## zinc-blende boron arsenide, at the r2SCAN geometry
r²SCAN with independent particles and HSE06's gap results
optical permittivity ε_opt: 8.50

## chalcopyrite zinc silicon phosphide
revPBE results
optical permittivity ε_opt: 10.4
experiment: electronic permittivity 9.26 (in the basal plane, 300 K, infrared reflectivity)

## Ca2AlTaO6 (space group P21/c)
PBE0 results
optical permittivity ε_opt: 3.79

## B3 aluminum arsenide
PBE+D3 results
optical permittivity ε_opt: 9.30
experiment: electronic permittivity 8.16 (300 K)

## ZnTa2O6 (space group P42/mnm)
PBE0 results
optical permittivity ε_opt: 4.64

## Gd-211 (Gd211), after r2SCAN+U structural relaxation
DFT-HSE06 results
remark: on the structure from r²SCAN+U
optical permittivity ε_opt: 4.35

## phenacite-type lithium molybdate, geometry from r2SCAN plus rVV10 nonlocal correlation
DFT-r2SCAN results
optical permittivity ε_opt: 2.81

## cubic strontium fluoride (space group Fm3̄m)
HSEsol results
optical permittivity ε_opt: 2.14
experiment: electronic permittivity 2.08 (square of refractive index, labelled sodium D line)